Calculated properties

yttrium interfacial diffusion at the coincidence-lattice interface of Rh(111) against O-terminated SiO2 α-quartz (0001) (13:4 supercell match, relative rotation 13.9°, with the strain (-1.5% and -1.5%) applied to SiO2) was studied in r2SCAN meta-GGA (remark: this method missed its lab check; an idealized interface), where its energy of the substitutional Y above the most stable state of Y there equals 0.04 eV and its energy of the pair of substitutional Y and a vacancy on Rh sites above the most stable state of Y there equals 0.00 eV.